Q: What does TASK give for oxygen vacancy near the a-HfO₂/a-In₃GaZn₂O₈ interface (within non-crystalline HfO₂, 0.8 Å from interface no. 1) (remark: one site in one model; one charge is only metastable; the defect moves or rebonds away from this site; a lower structure may be missing; the same calculation in HSE06 missed its lab check)?
A: The Fermi level above the amorphous In₃GaZn₂O₈ VBM at which charge states +2 and 0 have equal formation energy is 3.50 eV.

Q: What does HSE06 give for near-interface Mg_In plus H in an a-Al₂O₃/a-In₃GaZn₂O₈ stack (within non-crystalline In₃GaZn₂O₈, 2.4 Å from interface no. 1) (remark: one site in one model; one charge is only metastable; this method missed its lab check)?
A: The Fermi level above the amorphous In₃GaZn₂O₈ VBM at which charge states 0 and -2 have equal formation energy is 3.90 eV.